Calculated properties

At the rev-vdW-DF2 level, MoO2Cl2* → MoOCl2* + O* on Mo(110) precovered with 10.7 O/nm² (1.12 nm² cell) (remark: this method missed its lab check on clean surfaces' barriers; the layer has a lower arrangement that the search missed; the barrier may be far too high, as the path may not begin at the reactant's lowest pose; the layer rearranges into a higher form than its reference, and a lower one may exist) shows a saddle-point energy with respect to the gaseous reactant of -2.10 eV and a ΔΔE_TS (covered − clean, each vs. gas phase) of 2.60 eV.
According to optB88-vdW//rev-vdW-DF2, the reaction Ru(C6H6)(chd)* → Ru(C6H6)* + chd* on Ru(0001) precovered with 5.0 O per nm² (1.59 nm² cell, chd: 1,3-cyclohexadiene) (remark: the same calculation in rev-vdW-DF2 missed its lab check on clean surfaces' barriers; the path may rise further; any barrier to entering the layer is left out; only an estimate, as no saddle converged) has a saddle-point energy with respect to the gaseous reactant of -0.41 eV.
According to rev-vdW-DF2, CO2* → CO* + O* on Rh(211) precovered with 15.0 O/nm² (1.07 nm² cell) (remark: this method missed its lab check on clean surfaces' barriers; the barrier may be too high, as the path starts above the reactants' lowest state; the layer rearranges into a higher form than its reference, and a lower one may exist; the search may have missed a lower arrangement of the layer) has a saddle-point energy with respect to the gaseous reactant of 2.27 eV.